DFT results

1. tetragonal Ga3NAs2 [I-4m2, tetragonal]: PBE+D3(BJ) min. optical phonon freq. at Γ (imag. as negative) 62.17 1/cm
2. trigonal Zn2Cd2Se3Te [P3m1, trigonal]: SevenNet-0 (machine-learned potential) min. optical phonon freq. at Γ (imag. as negative) 27.95 1/cm
3. rhombohedral In4P3As [R-3m, rhombohedral]: GFN1-xTB (tight binding) min. optical phonon freq. at Γ (imag. as negative) 88.36 1/cm
4. C15 ScAl2 [Fd-3m, cubic]: r2SCAN meta-GGA min. optical phonon freq. at Γ (imag. as negative) 175.3 1/cm